1. Sn2HfTiO6 (I4mm): WC (remark: doubtful: it includes the strain energy of another functional's geometry) ΔHf -2.40 eV/atom
2. GeSb2S4, 2D form: rev-vdW-DF2 ΔHf -0.29 eV/atom